DFT results

When a mercury dopant on a gallium site (Hg_Ga) (site 3 of 4) in monoclinic Ga4InSb5 (space group Cm) (1/12 substitution) is calculated with DFT-PBEsol, the length of lattice vector a is 7.624 Å, the b lattice parameter is 4.407 Å, the unit cell dimension c is 18.08 Å, the average nearest-neighbor distance at the 4-coordinate dopant site is 2.755 Å and the ΔV/V (per-atom volumes) is 0.664 %.

We ran DFT-PBE on an antimony dopant on a zinc site (Sb_Zn) in tetragonal Ga2ZnSe4 (space group I-4) ((001)-oriented, in-plane biaxial strain of +3%, 1 of 5 sites doped) and found that its length of lattice vector a is 5.799 Å, its unit cell dimension c is 10.92 Å, its average nearest-neighbor distance at the 4-coordinate dopant site is 2.821 Å and its ΔV/V (per-atom volumes) is 1.549 %.